With DFT (PBEsol), we obtain for the HfPtSi2 (010) surface (#31) (11.4 Å thick film) a WF of 3.9 eV.

With BEEF-vdW, we obtain for the InSn5 (010) surface (#65) (7.2 Å thick film) a WF of 4.2 eV.